Computed values

Within r²SCAN, the (10-10) facet of hexagonal ordered Mn3Ge0.5Si0.5 in P-6m2 is found to have a surface energy of 1.48 J/m².
Within r²SCAN, the (221) facet of cubic barium tantalum oxide BaTaO3 in Pm-3m is found to have a surface energy of 1.32 J/m².
Within r²SCAN, the (0001) facet of hexagonal titanium vanadium germanide Ti3V2Ge3 in P63/mcm is found to have a surface energy of 1.94 J/m².
The (100) facet of cubic perovskite BaNbO3 in Pm-3m was studied in r²SCAN, where its surface energy equals 1.27 J/m².
Within r²SCAN, the (10-12) surface of Mg2CdO3 in P-3m1 is found to have a surface energy of 0.88 J/m².
The (011) facet of orthorhombic intermetallic KBaHg6 in Amm2 was studied in r²SCAN, where its surface energy equals 0.32 J/m².
The (010) facet of monoclinic gallium aluminum nitride GaAl2N3 in Cm was studied in r2SCAN+rVV10, where its surface energy equals 2.52 J/m².
The (101) facet of chalcopyrite zinc silicon arsenide was studied in r2SCAN+rVV10, where its surface energy equals 0.99 J/m².
Within r²SCAN, the (113) facet of tetragonal ZrCuSiAs in P4/nmm is found to have a surface energy of 1.52 J/m².
The (211) facet of FeSi-type ruthenium monosilicide was studied in r²SCAN (remark: may be polar), where its surface energy equals 2.51 J/m².
Within r2SCAN+rVV10, the (11-2) facet of monoclinic BaGeS3 in P21/c is found to have a surface energy of 0.51 J/m².
Within r²SCAN, the (01-13) facet of trigonal Ti6Ge2C in P-3m1 is found to have a surface energy of 1.85 J/m².
The (01-15) facet of rhombohedral ZnGaPS in R3m was studied in r2SCAN+rVV10 (remark: may be polar), where its surface energy equals 1.15 J/m².
The (211) facet of orthorhombic ruthenium silicide RuSi2 in Cmce was studied in r²SCAN, where its surface energy equals 1.90 J/m².
The (011) facet of monoclinic barium tin sulfide BaSnS3 in P21/c was studied in r2SCAN+rVV10, where its surface energy equals 0.46 J/m².
Within r²SCAN, the (105) facet of tetragonal Fe5SiB2 in I4/mcm is found to have a surface energy of 2.51 J/m².
Within r²SCAN, the (10-11) surface of BaSrPb6 in R-3m is found to have a surface energy of 0.38 J/m².
Within PBEsol, the (105) facet of orthorhombic intermetallic Sc3Ga4 in Immm is found to have a surface energy of 1.34 J/m².
Within r2SCAN+rVV10, the (210) facet of tetragonal ordered Ga0.5Al0.5P in P-4m2 is found to have a surface energy of 1.37 J/m².
The (110) facet of orthorhombic calcium europium silver silicide CaEuAgSi3 in Fmmm was studied in r²SCAN, where its surface energy equals 0.98 J/m².
Within r²SCAN, the (112) surface of GdCuAs2 in P4/nmm is found to have a surface energy of 0.98 J/m².
Within r2SCAN+rVV10, the (0001) facet of hexagonal intermetallic LaGaBi2 in P6/mmm is found to have a surface energy of 0.84 J/m².
Within r²SCAN, the (011) facet of monoclinic chromium iron arsenide Cr3FeAs4 in P2/m is found to have a surface energy of 1.21 J/m².
Within r²SCAN, the (11-28) facet of hexagonal strontium gallium germanide SrGaGe in P63/mmc is found to have a surface energy of 0.70 J/m².
The (102) surface of YCu6Ge2 in P4/mmm was studied in r²SCAN, where its surface energy equals 1.24 J/m².
Within r2SCAN+rVV10, the (311) facet of cubic ordered In0.875Ga0.125P in F-43m is found to have a surface energy of 1.02 J/m².
Within r²SCAN, the (103) facet of tetragonal intermetallic VZn2 in I4/mmm is found to have a surface energy of 1.60 J/m².
The (106) facet of tetragonal silver cadmium aluminum telluride AgCdAlTe3 in I-42d was studied in r²SCAN, where its surface energy equals 0.35 J/m².
The (10-10) facet of trigonal intermetallic Mn4FeGa3 in P-31m was studied in r²SCAN, where its surface energy equals 1.53 J/m².
Within r²SCAN, the (102) facet of tetragonal intermetallic Mn3FeCo4 in P4/mmm is found to have a surface energy of 2.50 J/m².
The (11-22) facet of hexagonal intermetallic Y5Pb3 in P63/mcm was studied in r²SCAN, where its surface energy equals 1.00 J/m².
Within r²SCAN, the (110) facet of bismuth platinate pyrochlore is found to have a surface energy of 1.11 J/m².